DFT results

Sn8PbGe (space group P4/m) by HSEsol → calculated band gap 0.00 eV
Ba2ScAuO6 (space group Fm-3m) by PBEsol (remark: without LO-TO splitting) → highest zone-center phonon frequency 718 cm-1
ordered Ba0.5Sr0.5Li2 (space group Immm) by PBEsol → bulk modulus 12 GPa
CoPtNiSi3 (space group R3m) by HSE06 (remark: without LO-TO splitting) → highest zone-center phonon frequency 398 cm-1
In2AlGaN3Sb (space group Pm) by SOGGA11 → volume 17.0 Å³/atom
cubic perovskite BaMoO3 (space group Pm-3m) by WC → volume 12.9 Å³/atom
LiSn2I5 (space group C2), +1% axial strain in the [100] direction by PET-OMAD-S+D3(BJ) (machine-learned potential) → energy relative to the unstrained cell 0.247 meV/atom, uniaxial stress, positive in tension 0.229 GPa
YCo2Ge2 (space group I4/mmm) by r2SCAN → volume 15.5 Å³/atom